Crystal; Symmetry; System; Theory; Remark; N(E) within ~0.4 eV of E_F [states/eV per atom]; Near-E_F spin polarization [%]; M_tot per cell [μ_B]; Highest spin moment of any atom [μ_B]
Mo4MnB2Si; Fmmm; neutral vacancy on the Mn sublattice, 32-atom simulation cell; HSE06; not the ground state; 0.390; 17.96; 8.427; 3.296